[PBEsol] AlPt5Si (P4/mmm): magnetization M = 0.00 μB/atom
[r2SCAN] ScHf5N4 (C2/m): magnetization M = 0.00 μB/atom
[r2SCAN+rVV10] Cs3SeS4 (P-1): calculated Eg = 1.53 eV
[r2SCAN] Nb2Mo2O11 (P21/c): magnetization M = 0.00 μB/atom
[r2SCAN] YThCo10 (Cmmm), dilute Cu solute: solution energy of Cu = -0.27 eV, dissolution energy of copper at saturation = -0.13 eV, volume change per Cu solute atom = 1.3 Å³, enthalpy of solution at saturation relative to that from the pure element = 0.14 eV
[r2SCAN] MnN (P4/mmm): shear modulus of elasticity = 79 GPa, elastic modulus (E) = 197 GPa
[r2SCAN+U] La2Mo2O7 (Pnnm): site magnetic moment (max.) = 0.85 μ_B, saturation magnetic polarisation Js = 0.00 T, energy change from FM to the most stable non-FM ordering = -181 meV per magnetic atom
[r2SCAN] Ir2Nd2O7 (Imm2): mass per unit volume = 9.32 g/cm³, energy relative to competing phases = 38 meV/atom, DOS(EF) = 0.34 per eV per atom
[r2SCAN+rVV10] PbSeO4 (101) surface (I4_1/amd): surface energy σ = 0.41 J/m2
[r2SCAN+rVV10] Al5CuS8 (P-4), spin polarization neglected: mass per unit volume = 2.69 g/cm³, E_coh = 4.54 eV per atom [observed: Cu0.5Al2.5S4 (alloy, spinel, Fd-3m): density 3.06 g/cm³ (X-ray density)]
[r2SCAN] CaY2Be2P4ON10 (P4bm): cell volume per atom = 10.7 Å3/atom
[HSE06 with spin-orbit coupling where it matters, over all directions] kotoite-type Cd3B2O6, carriers: electrons: electron band mass = 0.39 mₑ
[r2SCAN+rVV10] TiIn2O5 (Pnma) (remark: no self-trapped carrier was found): self-trapping energy EST for electrons = 0.00 eV
[r2SCAN+rVV10] Y3NTe3 (011) surface (P2_1/c): surface energy σ = 0.79 J/m2
[r2SCAN] Re2W9N18 (P-62m) (remark: the magnetic order is undecided): magnetization M = 0.07 μB/atom
[r2SCAN] Ti8O15 (Cmm2): shear modulus of elasticity = 48 GPa, elastic modulus (E) = 132 GPa
[r2SCAN] CuPt14Ge (P2/m): E_form = -0.08 eV per atom
[r2SCAN] TiGaAl2 (I4/mmm), (101) surface: vacuum work function = 4.52 eV
[rev-vdW-DF2] Sn5MgCa4F30 (P-1): mass per unit volume = 3.62 g/cm³, energy relative to competing phases = 5 meV/atom
[r2SCAN] Li4Co2Al5 (Cmcm), (010) surface: vacuum work function = 3.15 eV
[r2SCAN+rVV10] N3S3F3 (R-3): mass per unit volume = 2.42 g/cm³, energy relative to competing phases = 392 meV/atom, E_coh = 3.31 eV per atom [observed: N3S3F3 (P-421c): density 2.326 g/cm³]
[r2SCAN] BeLa3CN2 (110) surface (P4/mmm): surface energy σ = 0.67 J/m2
[HSE06] K2TiAs2 (Ibam): calculated Eg (direct) = 0.93 eV, calculated band gap with SOC = 0.93 eV
[r2SCAN] HfTa3Ni2 (Fmm2), (012) surface, no spin: surface energy σ = 2.74 J/m2